When W on Ga's site near the interface of amorphous SiO2 on β-Ga2O3(-201) (2.6 Å into the β-Ga2O3 from interface 1) is calculated with r²SCAN (remark: one site in one model; shallow levels aren't counted), the stable charge with the Fermi level at the VBM of β-Ga2O3 is 3 e and the stable charge with the Fermi level at the CBM of β-Ga2O3 is 1 e. We ran TASK on W on Ga's site with added H near the interface of amorphous Al2O3 on β-Ga2O3(-201) (2.3 Å into the β-Ga2O3 from interface 1) (remark: one site in one model; shallow levels aren't counted; the passivant doesn't stay bonded at the defect; its depth differs with its charge) and found that its stable charge with the Fermi level at the VBM of β-Ga2O3 is 4 e and its stable charge with the Fermi level at the CBM of β-Ga2O3 is 0.00 e.